DFT results

According to r2SCAN+rVV10, the reaction Ru(tmm)(CO)3 → C7H5O3Ru* + H* (by C-H scission; Ru(tmm)(CO)3 = tricarbonyl(trimethylenemethane)ruthenium) at a full inhibitor layer of 3-hexyne (bound by hexyne → C6H9* + ½ H2; 3.4 per nm²), less one molecule per cell, on clean W(110) (1.48 nm² cell) has a Bader charge of the reacting C atom at the transition state of -0.67 e and a Bader charge of the reacting H atom at the transition state of -0.11 e.

According to HSE06 on r2SCAN+rVV10 geometries, AlN in the NaCl (B1) structure containing 4.17% magnesium and 2.08% vanadium on the metal sites (stress-free, one quasi-random Al45Mg2VN48 cell) (remark: the same calculation in r2SCAN+rVV10 missed its lab check) has an energy above the wurtzite phase of 266.2 meV per formula unit.

According to r2SCAN + a Boltzmann size-effect model, CaCu5-type LaCu5 (P6/mmm) ((0001) top surface, current in that plane and perpendicular to [11-20], single crystal with fully diffuse surfaces) (remark: not checked against measurements; its bulk resistivity comes from a calculation that missed its lab check; the phonons aren't converged) has a resistivity at 295 K for a film thickness of 5 nm of 44.7 μΩ cm, a resistivity at 295 K for a film thickness of 10 nm of 39.3 μΩ cm and a resistivity at 295 K for a film thickness of 20 nm of 36.4 μΩ cm.

According to B2GP-PLYP-D3(BJ)//ωB97X-D3(BJ), the electron-impact fragmentation of WHCl4 gas into the cation WHCl3⁺ and the atomic anion Cl⁻ (remark: not checked against measurements) has a thermochemical threshold at 0 K of 7.59 eV.

At the r2SCAN level, near-interface regular oxygen atom, a-SiO2 on a-InGaZnO4, model no. 2 (4.4 Å into the amorphous InGaZnO4 from interface 2, total charge +1, reaction: O-H → H on another O, sought towards the channel's middle) (remark: one path at one site in one model; the end is hardly a minimum; not checked against measurements) shows a backward barrier of 0.01 eV and a ΔE_rxn of 0.92 eV.

At the ωB97M-V//r2SCAN+rVV10 level, XeF2 on mixed F/NH-terminated β-Si3N4(0001), 6.0 F and 6.0 NH per nm² (coverage 0.67 per nm², intact) (remark: not checked against measurements; at best metastable, as a reacted form is lower in r2SCAN+rVV10) shows a binding energy to the surface (negative if bound) of -0.45 eV.

At the r2SCAN+rVV10 with HSE06 band edges level, Ti_i in ZnTe (in the growth that favours it most, with chemical potentials relative to the elements of -0.75 eV for Ti) (remark: a lower state may be missing; an unsure finite-size correction; not checked against measurements) shows a ΔE_f(q = +4) with the Fermi energy at the VBM of 1.03 eV and a ΔE_f(q = +3) with the Fermi energy at the VBM of 0.47 eV.

According to LAK, CrB4 (Immm) (r2SCAN structure, axes a < b < c) (remark: the lattice has imaginary phonons at 295 K in one or more functionals) has a (ρ₀λ)_a, constant mean free path of 94.6 ×10⁻¹⁶ Ω m², a ρλ along the b axis at constant λ of 24.5 ×10⁻¹⁶ Ω m², a c-axis ρ₀λ figure of merit in the constant-mean-free-path approximation of 28.4 ×10⁻¹⁶ Ω m² and a ρ_0λ from the directionally averaged conductivity in the constant-mean-free-path approximation of 34.6 ×10⁻¹⁶ Ω m².

At the rev-vdW-DF2 level, the band of the rock of GeH3 bonded to Ge (4 modes per cell) at the reacting site after the step Ge2H6(g) → GeH3* + GeH3* (at the two atoms of one dimer (bare Ge and bare Ge)) on otherwise H-covered Si(001)-2×1 (2.4 nm² cell) (remark: not checked against measurements; the product may have lower forms) shows a per-cell infrared absorption intensity for light polarized normal to the surface of 1.1 km/mol.

According to r2SCAN, Pd_Cu at the (111) extrinsic stacking fault in cubic Cu (Fm-3m, no. 225) has a QTAIM charge of Pd in the site adjacent to the fault plane of -0.41 e, a distance between palladium and its closest atom, for Pd on the site nearest the fault plane of 2.566 Å, a Bader charge of Pd far from the fault of -0.41 e, a shortest bond length of Pd in the bulk-like region away from the fault of 2.567 Å and a ΔV_rel at a site remote from the fault plane of 4.1 Å^3.

At the PBE0-D3(BJ)//ωB97X-D3(BJ) level, the gas-phase dissociative electron attachment e⁻ + SbS2 → SbS⁻ + S (remark: not checked against measurements) shows a thermochemical threshold at 0 K of 0.76 eV.

According to RPBE-D3//r2SCAN+rVV10, AlMe2Cl adsorbed on amorphous Si2N2O with 1.7 NH2, 3.4 OH and 3.4 NH per nm² (coverage 0.85 per nm², intact) (remark: not checked against measurements; one small patch, and a learned potential made the glass; the surface is metastable, as it has a lower form) has an adsorption energy relative to ½ [AlMe2Cl]2 of -0.78 eV.

At the transition-state theory on r2SCAN+rVV10 level, MoF6 adsorbed on a full inhibitor layer of butylphosphonic acid (bound by BuPO3H2 + OH* → PC4H10O3* + H2O; 3.4 per nm²) on amorphous SiO2 with 4.1 OH per nm² (1.45 nm² cell) (remark: not checked against measurements; one patch of a glass that a learned potential made; the slab has a lower form; with estimated vibrations) shows an Arrhenius activation energy for molecular desorption (400 °C) of 0.79 eV, a base-10 logarithm of the Arrhenius A factor for non-dissociative desorption in s⁻¹ at 400 °C of 16.2, a log10 of the rate constant for non-dissociative desorption in s⁻¹ at 250 °C of 8.5, a log10 of the rate constant for non-dissociative desorption in s⁻¹ at 400 °C of 10.3 and a log10 of the rate constant for non-dissociative desorption in s⁻¹ at 550 °C of 11.3.

According to HSE06, Sc_In in bixbyite In2O3 (Ia-3, no. 206) (charge +1, spin 1/2, on the In site with 6 O at a mean 2.19 Å, about C1 symmetry, nucleus: O with 3 In at 2.10 to 2.28 Å and 1 Sc at 2.17 Å, 2.67 Å from the atom with the most spin) has a smallest-magnitude principal value of the ¹⁷O hyperfine tensor of 9.76 MHz, an intermediate-magnitude principal value of the ¹⁷O hyperfine tensor of 10.3 MHz, a ¹⁷O HFC principal value A_ii (greatest in magnitude) of -51.1 MHz and a core-polarisation term of the isotropic ¹⁷O HFCC of 17.7 MHz.

According to binary-encounter-Bethe (BEB) theory on Hartree-Fock orbitals with an ωB97M-V threshold, gaseous Zr(MeCp)2(OMe) (name: methoxobis(methylcyclopentadienyl)zirconium) (remark: not checked against measurements; Hartree-Fock's electronic state may differ from DFT's) has an ionization rate constant K_iz for Maxwellian electrons at T_e = 2 eV of 2.6e-15 m³/s, an ionization rate constant K_iz for Maxwellian electrons at T_e = 3 eV of 1.3e-14 m³/s, an ionization rate constant K_iz for Maxwellian electrons at T_e = 5 eV of 6e-14 m³/s and an ionization rate constant K_iz for Maxwellian electrons at T_e = 10 eV of 2.7e-13 m³/s.

According to HSE06-D3(BJ)//r2SCAN+rVV10, the reaction C3H7Cl2Si* + H2 → C3H8Cl2Si + H* at a full inhibitor layer of trichloro(propyl)silane (bound by Si(nPr)Cl3 + H* → SiC3H7Cl2* + HCl; 2.7 per nm²) on a-Al2O3 (7.2 OH/nm²) (1.11 nm² cell) (remark: r2SCAN+rVV10 missed its lab check on layers' densities and losses; a higher saddle may lie on the way; one patch of a glass that a learned potential made; other bonds change too; the slab has a lower form) has a transition-state energy relative to the adsorbed state of 2.07 eV and an E_TS relative to the separated reactants of 1.94 eV.